r2SCAN meta-GGA gives Fe-site Ru (site 1 of 3) in rhombohedral FeGa [R-3m, no. 166] (sublattice concentration 1/13) (remark: doubtful) a net μ_spin per cell of 30.59 μ_B.
HSE06 hybrid DFT predicts that Br substituting for Se (site 3 of 3) in Sb2Se3 [P21/m] (1 in 24) has a calculated HOMO-LUMO gap of 0.000 eV.
r2SCAN+D4 gives the (100) γ-tellurium(IV) oxide surface (4.3 Å thin film) a calculated VBM–CBM gap of 4.06 eV. In the lab, bulk TeO2 (α, P41212) shows an optical gap of 3.75 eV.
PET-OMat-S (machine-learned potential) gives tetragonal Ti4PdZn [P4/mmm, no. 123] a bulk modulus B_0 of 117 GPa.
BEEF-vdW predicts that Mg3AgZn8 [P3m1] has a N(E) within ~0.4 eV of E_F of 0.266 states/eV per atom.
TM predicts that trigonal La2Pd6Sn [P-3m1, no. 164] has a N(E) within ~0.2 eV of E_F of 0.584 states/eV per atom.
DFT (PBEsol) gives Hf-site Sc (site 1 of 2) in monoclinic Hf2TiNbSi8 [Pm, no. 6] (sublattice concentration 1/4) an energy of substitution of -0.19 eV.
DFT-LDA gives Mg2Zr2Zn [I4/mmm] a N(E) within ~0.2 eV of E_F of 0.709 states/eV per atom.
r2SCAN meta-GGA predicts that the (010) orthorhombic NiAgIn2 surface [Imm2, no. 44] (10.8 Å thin film) (remark: doubtful: the cell's symmetry or starting geometry may have kept it from a lower structure) has a vacuum work function of 4.23 eV.
r2SCAN+rVV10+SOC predicts that the (110) cubic ScPtAgZn surface [F-43m, no. 216] (6.8 Å thin film) has a vacuum work function of 4.18 eV.
DFT (PBEsol) predicts that Ti-site Zr in cubic TiW7 [Im-3m, no. 229] (sublattice concentration 1/4) has a N(E) within ~0.4 eV of E_F of 0.440 states/eV per atom.
DFT-LDA gives the (100) surface of Ag4Al5 [I4/mmm] (4.3 Å film) (remark: doubtful: it includes the strain energy of another functional's geometry) a surface formation energy of 1.15 J/m2.
HSE06 hybrid DFT gives trigonal FeCo3Ni8 [P-31m, no. 162] a net magnetization of 1.25 μ_B/atom.
r2SCAN meta-GGA gives the (110) tetragonal Ti3Au5 surface [P4/mmm, no. 123] (12.0 Å thin film) a net magnetization of 0.38 μ_B/atom.
rev-vdW-DF2 gives a neutral N interstitial in Ti2Al5 [P-1] (28-atom cell, Al-rich) (remark: doubtful: it includes the strain energy of another functional's geometry) a formation enthalpy of -1.87 eV.
MS-PBEl predicts that a neutral P vacancy (6-fold site) in YRu6P4 [P-6m2] (33-atom cell) (remark: doubtful: the average over energy may be far from the value at the Fermi level itself, and can even change the other way) has a N(E) within ~0.4 eV of E_F of 0.541 states/eV per atom.